{"formula": "cubic In7Ga24ZrN32", "sg": "P-43m", "xc": "r²SCANh", "volume [Å³ per atom]": 12.3}